hybrid DFT (HSE06) gives a nitrogen–chlorine defect pair (N_C–Cl_C) in 4H-silicon carbide [P6_3mc] (4H polytype, charge -1, spin 1/2, on the hexagonal site of C and the hexagonal site of C, about C1 symmetry, nucleus: Si with 3 C at 1.83 to 1.84 Å and 1 Cl at 2.43 Å, with the most spin) (remark: the isotropic part lacks core polarization) a ²⁹Si A-tensor principal component of least magnitude of -56.7 MHz, a ²⁹Si A-tensor principal component of second-largest magnitude of -56.7 MHz and a ²⁹Si HF tensor principal value Aii (largest in magnitude) of -179 MHz.